Simulation summary

We ran r2SCAN on amorphous InGaZnO4 (quenching rate = 3 K/ps) with one O atom replaced by N (charge 0, with N bonded to Ga at 1.93 Å, Zn at 2.01 Å, Zn at 2.17 Å, In at 2.25 Å) (remark: a learned potential made the glass) and found that its Bader partial charge on that nitrogen is -1.22 e.